Computed values

crystal  method  remark  result
WB<sub>2</sub>(0001) [P6<sub>3</sub>/mmc] on top of CaGa<sub>4</sub>O<sub>7</sub>(20-1) [C2/c]  r2SCAN+rVV10  this method failed a lab check: work of separation  interface separation energy 2.11 J m⁻²
a-Hf<sub>0.8</sub>Si<sub>0.2</sub>O<sub>1.22</sub>N<sub>0.52</sub>/GaN gate stack  dielectric-dependent PBE0  a learned potential made the glass  theoretical electronic band gap of the insulating layer 4.737 eV